DFT results

[rev-vdW-DF2] reaction H2O* + O* → 2 OH* on Si-terminated TaSi2(10-12) precovered with 11.8 O per nm², supercell area of 1.53 nm² (remark: the layer has a lower arrangement that the search missed; the surface itself rearranges; the layer rearranges into a lower form than its reference; the barrier may be too low, as DFT didn't follow the whole path): r(O···H) of the scissile bond in the transition structure = 1.25 Å, r(H···O) of the newly forming bond in the transition structure = 1.19 Å, magnitude of the imaginary vibrational wavenumber at the saddle point, slab kept rigid = 506 1/cm, q_ads(TS), net Bader charge = -1.53 e, ZPVE correction to the forward barrier height = -0.10 eV
[rev-vdW-DF2] conversion of adsorbed CH3OH to adsorbed CH3O plus adsorbed hydrogen on Ru(0001) covered beforehand by 2.9 TMM per nm², 1.02 nm² cell, tmm: trimethylenemethane: r(O···H) of the scissile bond in the transition structure = 1.44 Å, magnitude of the imaginary vibrational wavenumber at the saddle point, slab kept rigid = 912 1/cm, q_ads(TS), net Bader charge = -0.45 e, ZPVE correction to the forward barrier height = -0.19 eV
[rev-vdW-DF2] CH3OH(a) → CH3O(a) + H(a) on Ir(211) precovered with 1.6 hexafluoroacetylacetonato ligands/nm², 1.82 nm² cell, hfac: hexafluoroacetylacetonate: r(O···H) of the scissile bond in the transition structure = 1.39 Å, magnitude of the imaginary vibrational wavenumber at the saddle point, slab kept rigid = 1199 1/cm, q_ads(TS), net Bader charge = -0.08 e, ZPVE correction to the forward barrier height = -0.22 eV
[rev-vdW-DF2] dissociation of adsorbed H2O into adsorbed OH and adsorbed H on Si-terminated MnP-type RhSi(011) (axes b < a < c) precovered with 12.6 Si atoms/nm², supercell area of 1.58 nm² (remark: the surface itself rearranges; the layer rearranges into a higher form than its reference, and a lower one may exist; the search may have missed a lower arrangement of the layer): r(O···H) of the scissile bond in the transition structure = 1.26 Å, magnitude of the imaginary vibrational wavenumber at the saddle point, slab kept rigid = 1231 1/cm, q_ads(TS), net Bader charge = -0.48 e, ZPVE correction to the forward barrier height = -0.14 eV
[rev-vdW-DF2] the reaction CHOH* → HCO* + H* on Si/Ti-terminated Ti5Si3(0001) (remark: the program warned about an electronic state): r(O···H) of the scissile bond in the transition structure = 1.26 Å, magnitude of the imaginary vibrational wavenumber at the saddle point, slab kept rigid = 1285 1/cm, q_ads(TS), net Bader charge = -1.07 e, ZPVE correction to the forward barrier height = -0.18 eV